First-principles data

| crystal | symmetry | case | functional | remark | result |
|---|---|---|---|---|---|
| tetragonal MoIr | #123 | - | r2SCAN | - | Debye temperature ΘD from the average sound velocity 463.4 K |
| cubic LiAg2Si | #225 | on the lattice of LiCu2Si | r2SCAN | - | mean nearest-neighbour (NN) spacing 2.468 Å; Ag-site bond length averaged over the 8 nearest neighbours 2.468 Å |
| CrMoNi8 | P4/m | - | PBEsol | without LO-TO splitting | ω_max(Γ) 283 1/cm |
| trigonal SrCaAg2Ga2 | #164 | - | HSE06 | without LO-TO splitting | ω_max(Γ) 190 1/cm |
| Au2AgSn3In2 | C222 | on the lattice of Au2Ni3AgIn2 | SevenNet-l3i5 (machine-learned potential) | without LO-TO splitting | ω_max(Γ) 262 1/cm |
| monoclinic Fr3Cs3H2F4 | #12 | - | r2SCAN | - | formation energy from the elements -1.95 eV/atom |
| trigonal CsCdBiBr6 | #149 | - | r2SCAN+D3(BJ) | doubtful | electron band mass 1.21 m_0 |
| trigonal HfNb2Si2C5 | #156 | - | MS-PBEl | - | formation energy from the elements 0.00 eV/atom |
| PtAsS | Pmn21 | - | HSE06 | - | calculated energy band gap 0.00 eV |
| tetragonal CsRbCdZrO4 | #82 | - | PBEsol | doubtful: the cell and its end members may not have kept one structure | ΔH_mix relative to Rb2CdZrO4 (I-4) and Cs2CdZrO4 (I-4) 11.08 meV/atom |
| orthorhombic Fr2CuAgTiTe4 | #21 | - | PBEsol | doubtful | εs 10.5 |
| rhombohedral Cd4SSe2Te | #160 | -2% biaxial strain in the (10-10) plane | PBEsol | - | cell volume per atom 28.1 Å³/atom |
| tetragonal Ca3Ru2Au | #123 | - | vdW-DF | - | electronic density of states near the Fermi level (within about 0.2 eV) 0.830 states/eV per atom; spin polarization around the Fermi energy -19.64 %; largest local spin magnetic moment μ_spin 0.898 μ_B |
| BaIrGe | P4/nmm | +1.5% biaxial strain in the (001) plane | LDA | - | electronic density of states near the Fermi level (within about 0.2 eV) 0.694 states/eV per atom |
| Hf3In3Al2 | P-62m | - | PBEsol | without LO-TO splitting | ω_max(Γ) 297 1/cm |
| tetragonal NiCu2In | #123 | - | r2SCAN | - | cell volume per atom 13.4 Å³/atom |